First-principles data

Crystal & Space group & Case & Functional & Remark & Result \\
\hline
Hf$_{4}$ZnN$_{2}$ & P6$_{3}$/mmc, #194 & - & r2SCAN & - & formation energy -1.20 eV per atom \\
Sc2CoCuSn2 & Pmc21 & wavelength: 633, thickness: 10 & r2SCAN+rVV10 & - & share of sunlight that a flat surface absorbs 49 %; transmittance of daylight through a film 10 nm thick 26 %; width of the hyperbolic range of photon energy 0.00 eV; contrast of the reflectance between polarisations at 633 nm 7 points; redness a* less yellowness b* -3.7 \\
Cu2SiSe3 & Cc & - & ensemble Monte Carlo (on r2SCAN's valleys corrected by HSE06) & with imaginary phonons left out & fall of the electrons' velocity between the field of its maximum and twice that field 26 %; maximum drift velocity of electrons 1.50 10⁷ cm/s; field at which electrons reach 90% of their maximum velocity 7.7 kV/cm; electron mobility along the field by Monte Carlo 2600 cm²/(V s); field at the electrons' peak velocity 11 kV/cm; mean energy of electrons at 20 kV/cm 0.218 eV \\
YMgPd & P-62m, #189 & (21-30) surface plane & r2SCAN & - & surface energy 1.14 J/m² \\
NbMo$_{5}$ & Cmmm, #65 & - & r2SCAN, for the best-conducting or the mean polarisation & above a zero of ε1 at 2.09 eV that is too damped to count & energy of the lowest plasmon for the best-conducting or the mean polarisation 11.19 eV \\
Sr$_{4}$PdO$_{6}$ & R-3c, #167 & - & Boltzmann equation in the hybrid HSE06 & - & share of the lattice thermal conductivity that is tunnelling between modes at 300 K by the Boltzmann equation in HSE06 12.29 %; ratio of the best direction's lattice thermal conductivity to the worst's at 300 K by the Boltzmann equation in HSE06 1.25; lattice thermal conductivity in its worst direction at 300 K by the Boltzmann equation in HSE06 3.14 W/(m K); mean width of the phonons, as a share of their frequency, at 300 K by the Boltzmann equation in HSE06 2.02 %; mean lattice thermal conductivity in HSE06 at 300 K 3.4 W/(m K) \\
CuSc$_{5}$S$_{8}$ & F-43m, #216 & - & TASK & - & theoretical excess of the least direct gap over the band gap in TASK 0.00 eV \\
titanium monoxide & P-62m, #189 & - & r2SCAN & - & resistivity at 300 K of a square wire 8 nm wide in r2SCAN, with any correction for spin-orbit coupling 68.0 μΩ cm; Drude lifetime of the electrons at 300 K in r2SCAN, with any correction for spin-orbit coupling 53.1 fs; phonon-limited resistivity at 77 K by Ziman's formula 1.69 μΩ cm; plasma energy in r2SCAN, with any correction for spin-orbit coupling 1.93 eV; rise of the phonon-limited resistivity with temperature at 300 K in r2SCAN, with any correction for spin-orbit coupling 0.453 % per K; ratio of the highest to the lowest resistivity by direction in r2SCAN, with any correction for spin-orbit coupling 1.14 \\
HgSnAs$_{2}$ & I-42d, #122 & temperature: 300, mass of: Hg, mass: 112.4 & Boltzmann equation in r2SCAN+rVV10, with Hg's mass set to 112.4 & without scattering by electrons & mean lattice thermal conductivity at 300 K by the Boltzmann equation in r2SCAN, with one element's mass changed 1.55 W/(m K); lattice thermal conductivity in its best direction at 300 K by the Boltzmann equation in r2SCAN, with one element's mass changed 1.57 W/(m K); lattice thermal conductivity in its worst direction at 300 K by the Boltzmann equation in r2SCAN, with one element's mass changed 1.49 W/(m K); ratio of the best direction's lattice thermal conductivity to the worst's at 300 K by the Boltzmann equation in r2SCAN, with one element's mass changed 1.05; mean lattice thermal conductivity with one isotope of each element at 300 K by the Boltzmann equation in r2SCAN, with one element's mass changed 1.55 W/(m K); lattice thermal conductivity along a at 300 K by the Boltzmann equation in r2SCAN, with one element's mass changed 1.57 W/(m K) \\
FeSi-type PdGa & - & - & anisotropic Eliashberg theory in r2SCAN & - & superconducting temperature by anisotropic Eliashberg theory in r2SCAN 0.0 K \\
Cu2GeTe2Se & Cc & temperature: 300 & Boltzmann equation in the hybrid HSE06 & - & mean width of the phonons, as a share of their frequency, in HSE06 at 300 K 2.4 %; share of the lattice thermal conductivity that is tunnelling between modes at 300 K by the Boltzmann equation in HSE06 3.59 % \\
Cs$_{2}$Rb$_{2}$O & Pbam, #55 & (110) surface plane & r2SCAN+rVV10 & - & work function 2.18 eV \\